* BeZn5Te6 in #156: HSE06 calculated band gap 2.43 eV
* SmNiO3 in Pm-3m, started as P4/mmm: rVV10+U+SOC density of states within about 0.2 eV of the Fermi level 0.108 states/eV per atom, largest spin moment on one atom 4.864 μB, largest orbital moment on one atom, in size 1.458 μB
* InAl3SbAs3 in #156, +2% biaxial strain in the (0001) plane: HSE06 calculated band gap 1.03 eV
* MgCdHg4P4 in #12: r2SCAN density 7.975 g/cm³, mean distance to the nearest neighbour 2.578 Å, lattice constant a 15.82 Å, lattice constant b 4.035 Å, lattice constant c 7.698 Å, β of the conventional cell 115.8 °
* Fr2AsOF5 in #107: HSE06 volume 22.7 Å³/atom
* Ba2BiVN4 in P4mm, at 4 GPa: PET-OMat-S (machine-learned potential) volume 17.7 Å³/atom
* Hf3NiN in #63: r2SCAN lattice constant a 3.263 Å, lattice constant b 10.97 Å, lattice constant c 8.648 Å, density 13.05 g/cm³, mean distance to the nearest neighbour 2.330 Å
* Fe3Co4Ga in #123: PBEsol net magnetic moment 1.76 μB/atom
* BaCdAsF in P4/nmm, on the lattice of BaCdSbF: PBEsol calculated band gap 0.72 eV
* SrCaZnP2 in #36: HLE17 hole mass (harmonic mean over directions) 0.456 m_e
* UCu4Al8 in #139: PBEsol formation energy -0.19 eV/atom
* Ta2CrOs in #123: HISS density of states within about 0.2 eV of the Fermi level 0.157 states/eV per atom, mean Fermi velocity 5.032 10⁵ m/s, shear modulus (Hill average) 150.1 GPa, Young's modulus (Hill average) 384.8 GPa, elastic constant C11 575.2 GPa, elastic constant C12 149.3 GPa
* MgZnSn2Sb4 in #82: HSE06 calculated smallest direct gap 0.681 eV
* WSn2S4Se2 in #187, on the lattice of WMo2S4Se2: r2SCAN+D3(BJ) mean distance to the nearest neighbour 2.496 Å, mean distance from the Sn site to its 6 nearest neighbours 2.488 Å
* Rh5Pt4 in #139, +0.75% uniaxial strain along [110]: SevenNet-l3i5 (machine-learned potential) volume 14.9 Å³/atom
* Bi2PS2 in #12: PBEsol onset of strong absorption (10 per μm) 1.261 eV, reflectance at 589 nm 50.18 %, refractive index at 589 nm 5.310, extinction coefficient at 589 nm 1.679, refractive index at 193 nm 0.976, extinction coefficient at 193 nm 2.115
* Mg2VO3 in #71: N12-SX largest spin moment on one atom 2.524 μB
* W5Cr4 in #139: PBEsol volume 13.8 Å³/atom
* Ti2Te3 in R-3, +1.5% biaxial strain in the (10-10) plane: LDA density of states within about 0.2 eV of the Fermi level 0.803 states/eV per atom
* BaYO6I in P312: SevenNet-0 (machine-learned potential) formation energy -1.99 eV/atom
* Ga2S2Se in #166: HSE06+D3(BJ) (remark: doubtful) calculated band gap 0.34 eV
* MnCo5 in #65: PET-OMat-S (machine-learned potential) lowest optical phonon at the zone centre (negative if imaginary) 146.8 cm⁻¹
* YRu2P2 in P4/nmm: PBEsol volume 15.5 Å³/atom
* SnZnSeTe in #160: r2SCAN+rVV10 calculated band gap 0.32 eV
* Zr2Nb2CN3 in #44: PBEsol volume 11.7 Å³/atom
* PdNi2 in #164, -0.75% biaxial strain in the (0001) plane: MEAM (force field) volume 12.4 Å³/atom
* Al2B2P3As in #156: PET-OMAD-S (machine-learned potential) volume 16.1 Å³/atom
* Co5Si6 in #71: HSE06 volume 10.9 Å³/atom
* Ca3YNP2 in Immm, -0.75% uniaxial strain along [001]: PBEsol mean electron effective mass 0.24 m_e
* CuGa2Te4 in #40: MACE-MPA-0 (machine-learned potential) bulk modulus 30 GPa
* SnVMoS6 in #156, at 3 GPa: PBEsol+DMFT largest lasting moment of a d shell in the paramagnet 0.666 μB, largest instantaneous moment of a d shell 1.883 μB, mass enhancement of the quasiparticles 1.538
* FrCrS2 in #166, spins parallel: PBEsol lattice constant a 3.708 Å, lattice constant c 22.87 Å, density 6.202 g/cm³, mean distance to the nearest neighbour 2.682 Å